{"compound": "Rh(Me-amd)(CO)2 adsorbed on Rh(111) precovered with 6.4 CH3 per nm²", "system": "1.57 nm² cell, Me-amd: N,N'-dimethylacetamidinate", "method": "rev-vdW-DF2", "minimum Rh-Rh bond length between adsorbate and surface [Å]": 2.63, "shortest C–Rh bond length between adsorbate and surface [Å]": 1.91, "maximum Rh-N bond length within the adsorbate [Å]": 2.12, "maximum C-N bond length within the adsorbate [Å]": 1.45, "maximum Rh-C bond length within the adsorbate [Å]": 2.51, "C–C bond length in the adsorbate [Å]": 1.50}